{"compound": "CH2C(O)CHCO(a) → CH2C(CH)O(a) + CO(a) on the rhodium (111) surface", "method": "r2SCAN+rVV10//rev-vdW-DF2", "remark": "the same calculation in rev-vdW-DF2 missed its lab check; the slab's lower magnetic state isn't used", "E_a from the adsorbed reactant [eV]": 0.91}
{"compound": "reaction CH3OH* → CH3* + OH* on Ir(111) precovered with 1.9 (EtCp) per nm²", "system": "surface cell area 1.61 nm²", "method": "rev-vdW-DF2", "remark": "this method missed its lab check on clean surfaces' barriers", "E_a from the adsorbed reactant [eV]": 1.91, "E_a,rev (from separately adsorbed products) [eV]": 2.02, "transition-state energy relative to the gas-phase reactant [eV]": 1.33}
{"compound": "Ti(CH3)Br3* → TiBr3* + CH3* on Al-terminated γ-TiAl(110)", "method": "RPBE//rev-vdW-DF2", "E_a from the adsorbed reactant [eV]": 0.58}
{"compound": "the reaction Si(CH3)3(N(CH3)2)* → Si(CH3)3* + N(CH3)2* on Mo(110)", "method": "RPBE//rev-vdW-DF2", "remark": "a lower path, on which other bonds change too, may exist; only an estimate, as no saddle converged; the reactant is unbound in this method, so this means little", "E_a from the adsorbed reactant [eV]": 1.27}
{"compound": "Mo(NH2)Cl5* rearrangement to Mo(HCl)(NH)Cl4* over Mo/N-terminated β-Mo2N(001)", "method": "optB88-vdW//rev-vdW-DF2", "remark": "the same calculation in rev-vdW-DF2 missed its lab check; only an estimate, as no saddle converged; further bonds break past the saddle", "E_a from the adsorbed reactant [eV]": 1.27}
{"compound": "dissociation of adsorbed N2O into adsorbed N2 and O on Ru(0001) at an EtCp precoverage of 1.9 nm⁻²", "system": "surface cell area 1.59 nm²", "method": "RPBE//rev-vdW-DF2", "remark": "the barrier may be too high, as the path starts above the reactants' lowest state; the saddle has no imaginary mode on a rigid slab; the saddle is mainly another motion than the bond's breaking", "E_a from the adsorbed reactant [eV]": 0.63, "E_a,rev (from separately adsorbed products) [eV]": 3.23, "transition-state energy relative to the gas-phase reactant [eV]": 0.55}
{"compound": "reaction cyclo[CH2CH2CH2CH2CH]* → cyclo[CH2CH2CH2CHCH]* + H* on N-terminated ε-TaN(10-11)", "method": "RPBE//rev-vdW-DF2", "E_a from the adsorbed reactant [eV]": 0.19}
{"compound": "reaction chain-C6* → 2 CCC* on Al/Sc-terminated Al3Sc(111)", "system": "chain-C6: a chain of bare carbon atoms", "method": "rev-vdW-DF2", "remark": "this method missed its lab check", "E_a from the adsorbed reactant [eV]": 1.42}
{"compound": "Al(N(CH3)2)3I* decomposition to Al(N(CH3)2)3* + I* on the Al termination of Al3Ta(110)", "method": "RPBE//rev-vdW-DF2", "E_a from the adsorbed reactant [eV]": 0.37}
{"compound": "C2H5* → CH3* + CH2* on Al/Co-terminated CoAl(110)", "method": "r2SCAN+rVV10//rev-vdW-DF2", "remark": "the same calculation in rev-vdW-DF2 missed its lab check; the slab's lower magnetic state isn't used", "E_a from the adsorbed reactant [eV]": 1.20}
{"compound": "*NCHO → *NCO + *H over Cu(111)", "method": "optB88-vdW//rev-vdW-DF2", "remark": "the same calculation in rev-vdW-DF2 missed its lab check", "E_a from the adsorbed reactant [eV]": 1.04}
{"compound": "reaction Ti(N(CH3)2)* → Ti* + N(CH3)2* on Si-terminated C49-TiSi2(021) (axes a < c < b)", "method": "rev-vdW-DF2", "remark": "this method missed its lab check", "E_a from the adsorbed reactant [eV]": 1.42}
{"compound": "the reaction Al(C2H5)2(Cp)* → Al(C2H5)2* + (Cp)* on Al-terminated Al3Ti(110)", "method": "rev-vdW-DF2", "remark": "this method missed its lab check; the barrier may be far too high, as the path may not begin at the reactant's lowest pose; DFT didn't follow the whole path", "E_a from the adsorbed reactant [eV]": 0.56, "transition-state energy relative to the gas-phase reactant [eV]": -0.55}
{"compound": "elementary step *Si2H6 → 2 *SiH3 on the Ru/Si-terminated (110) facet of CsCl-structured RuSi", "method": "RPBE//rev-vdW-DF2", "remark": "an adsorbate has partly split; it probably has a faster way to split", "E_a from the adsorbed reactant [eV]": 0.93}
{"compound": "Cl loss from SiClI2* to give SiI2* and Cl* on the Si-terminated (10-11) facet of hexagonal-phase MoSi2", "method": "r2SCAN+rVV10//rev-vdW-DF2", "remark": "the same calculation in rev-vdW-DF2 missed its lab check; the surface itself rearranges", "E_a from the adsorbed reactant [eV]": 0.62}
{"compound": "Ti(HBr)NBr2* → TiNBr2* + HBr* on N/Ti-terminated TiN(100)", "method": "r2SCAN+rVV10//rev-vdW-DF2", "remark": "the same calculation in rev-vdW-DF2 missed its lab check; a bond is so stretched that an adsorbate may be little more than its pieces; freeing the products takes more than this barrier; a reactant or product has no intact minimum", "E_a from the adsorbed reactant [eV]": 0.05}